Experiment gives NaMnTe2 (P3m1) a density of 4.068 g/cm³ (single crystal, X-ray density, single-crystal X-ray diffraction). With r2SCAN, we obtain for NaMnTe2 (R-3m) a mass per unit volume of 5.10 g/cc, an E$_{compound}$ − E$_{competing}$ phases of 37 meV/atom, a cohesive energy per atom of 2.93 eV/atom and a density of states at the Fermi level of 0.41 per eV per atom.
Calculations on Mn5Ti3GeO18 (Cm) with r2SCAN yield a mean atomic volume of 10 Å^3/atom.
Calculations on Fe1 Mo1 O3 (R-3, rhombohedral) with r2SCAN+U with independent particles and r2SCAN+U's gap yield an ε$_{∞}$ (IPA) of 6.92, an α at λ = 589 nm of 15.45 per μm and a theoretical maximum solar cell efficiency for a film 30 nm thick of 16.5 %.
Calculations on chalcopyrite BeSiAs$_{2}$ with r2SCAN yield an enthalpy of formation of -0.3 eV/atom.
Calculations on Ni$_{5}$O$_{4}$S (#194) with harmonic phonons (r2SCAN, with PBEsol+U's Born charges) yield a softest optical mode frequency at the Γ point (r2SCAN, negative for an unstable mode) of 50 cm-1, a r2SCAN wavenumber of the highest optical mode at Γ excluding the non-analytical term of 508 cm-1, a lowest cell-doubling phonon frequency (r2SCAN, negative if imaginary) of 26 cm-1, a phonon ω$_{min}$ (r2SCAN, negative if imaginary, else 0) of 0 cm-1, a highest lattice vibrational frequency from the r2SCAN meta-GGA of 526 cm-1 and a r²SCAN mean phonon frequency of 281 cm-1.
Calculations on Sc$_{2}$Be$_{3}$Zn (#194) with r2SCAN yield a magnetic moment of 0.0 Bohr magnetons per atom.
With r2SCAN+rVV10, we obtain for the (102) surface of CuBe2BS4 (I-4) a surface energy of 0.7 J/m^2.
With r2SCAN+DMFT at 600 K with a fixed double counting, we obtain for Ni$_{4}$Pd$_{5}$ (#139) (double counting: fixed, bands: r2scan, kelvin: 600) a relative change in resistivity for a tenfold reduction in the assumed scattering rate of 49 %.